DFT results

Zr$_5$Mo [P$\bar{1}$, no. 2]; DFT (r2SCAN); density of states within about 0.4 eV of the Fermi energy: 1.237 states/eV per atom